DFT results

r²SCAN+U predicts that Sr<sub>3</sub>Fe<sub>2</sub>OsO<sub>9</sub> in P-3m1, #164 has a d<sub>NN</sub>(Os–O) of 1.91 Å, a d<sub>NN</sub>(Fe–O) of 1.92 Å and a d<sub>NN</sub>(Sr–O) of 2.72 Å. r²SCAN gives ScZr<sub>14</sub>Nb in Amm2, #38 a d<sub>NN</sub>(Zr–Nb) of 2.97 Å, a Zr–Zr nearest-neighbor distance of 3.03 Å and a d<sub>NN</sub>(Sc–Zr) of 3.14 Å. r²SCAN+rVV10 gives TlHg<sub>2</sub>TcF<sub>6</sub> in P2<sub>1</sub>/m, #11 a d<sub>NN</sub>(Tc–F) of 1.93 Å, a d<sub>NN</sub>(Tl–F) of 2.36 Å and a d<sub>NN</sub>(Hg–F) of 2.65 Å. r²SCAN gives Hf<sub>4</sub>Rh<sub>5</sub>Ir in C2/m, #12 a d<sub>NN</sub>(Hf–Rh) of 2.66 Å and a d<sub>NN</sub>(Hf–Ir) of 2.73 Å. r²SCAN predicts that SrMg<sub>5</sub>In<sub>2</sub> in Immm, #71 has a d<sub>NN</sub>(Mg–In) of 2.87 Å and a d<sub>NN</sub>(Sr–In) of 3.46 Å. r²SCAN+rVV10 gives BaSrZn<sub>2</sub>Bi<sub>4</sub> in I4mm, #107 a d<sub>NN</sub>(Zn–Bi) of 2.83 Å, a Bi–Bi nearest-neighbor distance of 3.23 Å, a d<sub>NN</sub>(Sr–Bi) of 3.46 Å and a d<sub>NN</sub>(Ba–Bi) of 3.54 Å. r²SCAN predicts that Sc<sub>3</sub>PtSn<sub>3</sub> in C2/m, #12 has a d<sub>NN</sub>(Pt–Sn) of 2.65 Å, a d<sub>NN</sub>(Sc–Pt) of 2.87 Å and a d<sub>NN</sub>(Sc–Sn) of 2.89 Å. r²SCAN+U gives Mo2O4(SO4) in P21 a d<sub>NN</sub>(S–O) of 1.46 Å and a d<sub>NN</sub>(Mo–O) of 1.74 Å.